{"formula": "gas-phase dissociation FeCp(NH2)⁺ → Fe(NH2)⁺ + Cp", "xc": "ωB97M-V//ωB97X-D3(BJ)", "remark": "not checked against measurements; a structure keeps a stray imaginary mode", "D(0 K) [eV]": 3.27}
{"formula": "Pt3I8", "sg": "P41212, no. 92", "xc": "rev-vdW-DF2", "nearest I–Pt separation [Å]": 2.625}
{"formula": "Sm-doped tetragonal (P42/nmc) Hf0.5Zr0.5O2 with Sm on 6.25% of cation sites and compensating vacancies on 1.56% of O sites", "case": "cell and ions relaxed to zero stress, single Hf15Zr15Sm2O63 SQS cell", "xc": "r2SCAN+rVV10", "remark": "the tetragonal cell is distorted, and is tetragonal only on average", "effective coordination number of O": 3.4, "mean bond length of oxygen atoms [Å]": 2.152}
{"formula": "H2O adsorbed on Si-terminated TaSi2(10-12)", "xc": "optB88-vdW//rev-vdW-DF2", "remark": "the same calculation in rev-vdW-DF2 missed its lab check", "adsorption energy ΔE_ads (exothermic negative) [eV]": -0.43}
{"formula": "polar orthorhombic (Pca21) Hf0.5Zr0.5O2 with Ga on 6.25% of the cation sites and compensating vacancies on 1.56% of the O sites", "case": "εxx = εyy = +2% referred to the polar phase's (001) plane, this phase's own lowest-energy orientation, one SQS realization, Hf15Zr15Ga2O63", "xc": "r2SCAN+rVV10", "crystal volume per cation-sublattice site [Å3]": 34.08, "mean in-plane stress (tensile positive) [GPa]": 5.5}
{"formula": "a-InGaZnO4", "case": "O atom (bonded to 1 In, 1 Ga and 2 Zn; 2.97 Å from the defect) at an O vacancy holding one H (charge +1; as H on metal; the missing O was bonded to 1 Ga and 2 Zn; nearest metals Ga at 1.7 Å, Zn at 2.2 Å, Zn at 2.3 Å, Ga at 3.2 Å and Ga at 3.4 Å)", "xc": "HSE06 on r2SCAN geometries", "remark": "such values missed their lab check; a learned potential made the glass", "oxygen-17 quadrupolar coupling C_Q [MHz]": -3.06}
{"formula": "wurtzite cadmium monosulfide", "sg": "P63mc, no. 186", "case": "Mo in an interstitial position", "xc": "r2SCAN+rVV10", "remark": "the spin is unsure; a lower state may be missing", "no. of unpaired e⁻ (charge +3)": 3, "no. of unpaired e⁻ (charge +1)": 5, "no. of unpaired e⁻ (charge 0)": 4, "on-site magnetic moment of Mo in the +3 charge state, integrated over the PAW sphere [Bohr magnetons]": 2.54, "on-site magnetic moment of Mo in the +1 charge state, integrated over the PAW sphere [Bohr magnetons]": 3.59, "on-site magnetic moment of Mo in the 0 charge state, integrated over the PAW sphere [Bohr magnetons]": 3.08}
{"formula": "AlMe2Cl adsorbed on hydroxylated MgO(111), with 13.1 bridging OH per nm²", "case": "adsorbed without dissociation, 1.09/nm²", "xc": "HSE06-D3//r2SCAN+rVV10", "remark": "not checked against measurements; counts from the monomer, though the vapour can be largely dimers", "adsorbate binding energy Eb (more negative = stronger binding) [eV]": -2.28}